We ran r2SCAN on the F-S pair (F off-centre on a vacant Ru site and S on Ru's site) in Ru in P63/mmc (96-site supercell, 2.58 Å apart, on lattice sites 2.65 Å apart, sharing no host neighbours, F beside 2 Ru) (remark: this method missed its lab check on indium's pairs in Cu and Ag; may include binding to the vacancy beside F; the interaction reaches far, so further shells and periodic images may matter) and found that its binding energy Eb (positive values indicate an attractive interaction) is 1.414 eV.

We ran r2SCAN on the substitutional-interstitial Si-O pair (Si on the Mo site) in cubic Mo in Im3̄m, No. 229 (108-site supercell, 3.30 Å apart, sharing 2 host neighbours, O beside 4 Mo) (remark: not checked against measurements; the interaction reaches far, so further shells and periodic images may matter) and found that its binding energy Eb (positive values indicate an attractive interaction) is 0.120 eV.

When the Mn-S complex formed by replacing two Cu atoms with one Mn and one S in cubic Cu in Fm3̄m, No. 225 (108-site supercell, 2.50 Å apart, on lattice sites 2.53 Å apart, sharing 4 host neighbours) is calculated with RPBE on rescaled r2SCAN geometries (remark: the same calculation in r2SCAN missed its lab check on indium's pairs in Cu and Ag), the binding energy Eb (positive values indicate an attractive interaction) is 0.114 eV.

When the Al-C pair (Al on Si's site and C off-centre on a vacant Ni site) in NiSi in Pnma (MnP type structure, 96-site supercell, 4.11 Å apart, on lattice sites 4.09 Å apart, sharing 1 host neighbour, C beside 4 Si and 1 Ni) is calculated with PBEsol on rescaled r2SCAN geometries (remark: not checked against measurements; may include binding to the vacancy beside C; the interaction reaches far, so further shells and periodic images may matter), the binding energy Eb (positive values indicate an attractive interaction) is 0.080 eV.

We ran PBEsol on rescaled r2SCAN geometries on the C–C interstitial–interstitial complex in cubic Co in Fm3̄m, No. 225 (108-site supercell) (remark: not checked against measurements) and found that its maximum binding energy among the configurations examined (attraction positive) is -0.041 eV.

We ran HSE06-D3(BJ) on r2SCAN+rVV10 geometries on a single Br atom interacting with a perfect free-standing monolayer of 1H-WS₂ (remark: barely checked against measurements) and found that its Eb (most stable site, vs. free atom, positive when bound) is 0.71 eV and its energy relative to ½ Br₂, at its deepest site is 0.44 eV.

We ran RPBE on r2SCAN+rVV10 geometries on one Li adatom on free-standing monolayer 1H-MoS₂ with two S vacancies, one per face at the closest possible separation, under 6% biaxial tensile strain (remark: the same calculation in r2SCAN+rVV10 missed its lab check) and found that its Eb at the lowest-energy site, relative to the free atom (positive = bound) is 2.53 eV, its transition-state energy relative to the isolated atom, for passage through the sheet is -0.70 eV, its lowest-energy-site energy with respect to an adatom on the pristine monolayer is -0.29 eV and its transition-state energy for passing through the sheet, relative to an adatom on the pristine sheet is 1.54 eV.

When single Ca atom on free-standing monolayer 1H-TaS₂ with one S of the top layer substituted by O is calculated with r2SCAN+rVV10 on rev-vdW-DF2 geometries (remark: this method missed its lab check; noisy, as this method makes the sheet falsely magnetic), the Eb at the lowest-energy site, relative to the free atom (positive = bound) is 5.69 eV, the transition-state energy relative to the isolated atom, for passage through the sheet is -0.02 eV, the lowest-energy-site energy with respect to an adatom on the pristine monolayer is -0.70 eV and the transition-state energy for passing through the sheet, relative to an adatom on the pristine sheet is 4.97 eV.

When the substitutional-interstitial Ru-H pair (Ru on the Al site) in cubic Al in Fm3̄m, No. 225 (108-site supercell) is calculated with RPBE on rescaled r2SCAN geometries (remark: not checked against measurements), the maximum binding energy among the configurations examined (attraction positive) is 0.067 eV.